Calculated properties

The Ru_Co defect (site 2 of 7) in Co7FeNi2 (P3m1) (14.3% Ru) was studied in DFT-r2SCAN, where its lattice parameter a equals 2.521 angstrom, its cell parameter along the c axis equals 20.34 angstrom, its avg. dopant–NN distance (12 neighbors) equals 2.552 angstrom and its change in cell volume per atom equals 3.897 %.

Zr substituting for Ca in Ca2Pd3Zn (R-3m) (1 in 8) was studied in DFT (LDA) (remark: doubtful: it includes the strain energy of another functional's geometry), where its substitution energy E_sub equals 1.01 eV.

the trilead tetraoxide(100) surface (Pbam) (13.6 Å film) was studied in HISS, where its calculated min. direct gap equals 3.063 eV.

the Ca2LaY(110) surface (P4mm) (5.3 Å film) was studied in r2SCAN+SOC, where its WF equals 2.75 eV.